Simulation summary

| Crystal | Case | Theory | Remark | Product-state length of the new Si-Cl bond [angstrom] |
|---|---|---|---|---|
| mono-Cl-terminated Si(100)-(2×1) (one Cl bonded to each dimer atom) | etch step (*Ge)2(*SiCl)SiCl + Cl(g) → (*Ge)2SiCl2 + *SiCl• (Cl• breaking the Si-Si dimer bond; Ge in place of two of the site's Si neighbours), periodic surface cell, 1.18 nm² in area | r2SCAN+rVV10 | other bonds change too | 2.07 |